Calculated properties

Compound & Space group & System & Functional & Remark & Result & lab value \\
\hline
CuPt-ordered Ga2AsSb & R3m & (11-20) surface, 6.4 Å film & DFT-PBE & - & ionization potential 4.80 eV & - \\
Pt$_3$S$_2$Se$_4$ & C2/m, no. 12 & ultrathin sheet, layer count 2 & DFT (LDA) & - & calculated energy gap 0.31 eV & - \\
2H-GaAs & - & - & DFT-PBE & - & calculated energy gap 0.39 eV & GaAs (zincblende, F-43m): band gap 1.43 eV \\
ZrO$_2$ & P4$_2$/nmc, no. 137 & neutral zirconium-site vacancy, calculated in a cell of 24 atoms & r²SCAN+rVV10 & doubtful & total spin magnetic moment of the cell 4 μB & - \\
C3Si & P-4m2 & neutral Si-on-C antisite (next to 2 C and 2 Si), under +1% of biaxial strain in the (001) plane, 32-atom cell, Si-rich & WC & doubtful: it includes the strain energy of another functional's geometry & energy of formation 3.51 eV & - \\
VNbO4 & I-4m2 & (100) surface, 3.9 Å film & RPBE & doubtful: it includes the strain energy of another functional's geometry & surface formation energy 0.40 J m-2 & - \\
Na$_2$TaNbO$_6$ & R3, no. 146 & nitrogen substitutional on oxygen (site 1 of 2), 1 in every 18 substituted & DFT-PBE & - & lattice parameter along the a axis 5.559 angstrom; cell parameter along the c axis 13.87 angstrom; mean dopant-site bond length (CN = 2) 2.027 angstrom; lattice volume change on a per-atom basis 0.798 % & - \\
ScSi$_2$TaO$_8$ & I$\bar{4}$m2, no. 119 & neutral silicon-site vacancy (site 1 of 2), 36-atom simulation cell, with respect to the elemental phases & vdW-DF-cx & doubtful: it includes the strain energy of another functional's geometry & energy of formation 11.53 eV & - \\